Computed values

formula	symmetry	system	theory	result
tetragonal Ruddlesden-Popper Sr3Hf2O7	-	at 6 GPa	HSE06	theoretical min. direct gap 5.508 eV
KNbSe3	R3m	-	SevenNet-0 (machine-learned potential)	lowest optical phonon frequency at Γ (imaginary shown as negative) 38.82 cm⁻¹
ZnMn2Ti2O8	Cmce	-	PBE+U	net spin moment 0.61 μB/atom
ScNbO4	P-4m2	at 10 GPa	PBEsol	unit-cell edge length a 3.434 angstrom; c 5.028 angstrom; volumetric mass density 5.655 g/cc; average nearest-neighbor distance 1.991 angstrom; minimum first-shell distance around O 1.958 angstrom; distance from O to its farthest first-shell neighbor 2.024 angstrom